Compound & System & Theory & Remark & Transition-state energy (relative to the separated reactants) [eV] & Activation barrier (from the adsorbed state) [eV] \\
\hline
amorphous SiO$_2$ film surface with an areal OH density of 4.1/nm² & reaction O-H* + Ru(EtCp)2 → O-Ru(EtCp)* + EtCpH (Ru(EtCp)2 = bis(ethylcyclopentadienyl)ruthenium) at a full inhibitor layer of butylphosphonic acid (bound by BuPO3H2 + OH* → PC4H10O3* + H2O; 3.4 per nm²), supercell area of 1.45 nm² & ωB97M-V//r2SCAN+rVV10 & not checked against measurements; from a constrained structure, not a true saddle; one patch of a glass that a learned potential made; the slab has a lower form & 6.88 & 7.85 \\